Calculated properties

Within r2SCAN, Sn2Nb2O7 (space group C2/m) is found to have a theoretical Eg^dir of 2.131 eV.

LuTiN2 (space group R-3m) (on the lattice of YTiN2) was studied in PBEsol, where its lowest optical phonon frequency at Γ (imaginary shown as negative) equals 146.6 cm⁻¹, its phonon contribution to the basal-plane electrical resistivity at room temperature equals 23.41 μΩ-cm, its e-ph resistivity at room temperature (I ∥ c) equals 19.02 μΩ-cm, its total EPC strength λ equals 0.522 and its mean free path le of conduction electrons at room temperature equals 5.062 nm.